DFT results

With r2SCAN+rVV10, we obtain for the NiAs-type CrSb(10-10) surface (13.7-Å-thick slab) a total magnetic moment per atom of 1.51 μB/atom.

Calculations on SnSi3 in Fmm2 with PW91 yield a V/N of 25.3 Å3/atom.

With DFT-r2SCAN, we obtain for Al5Ga3Te3Se3S2 in Pm a CBM effective mass of 0.50 m0.

With DFT-PBE, we obtain for a neutral Ru interstitial in hexagonal close-packed Ru (36-atom supercell) a DOS near EF (about ±0.4 eV) of 0.816 states/eV per atom.

With DFT (LDA), we obtain for the MgZnO2(010) surface in Pmc2_1 (17.0-Å-thick slab) a VBM depth below vacuum of 6.73 eV.

Calculations on the (100) surface of Co2ZrSi2 in I4/mmm (3.7 Å film) with vdW-DF-cx (remark: doubtful: it includes the strain energy of another functional's geometry) yield a surface formation energy of 2.89 J/m².

With DFT-PBE, we obtain for ScTaN2O in Cmmm a V/N of 16.6 Å3/atom.

With MACE-MPA-0 (machine-learned potential), we obtain for Ga incorporated on the Ge sublattice in A15 Nb3Ge in Pm-3n (1/8 substitution) a substitutional energy of 0.43 eV.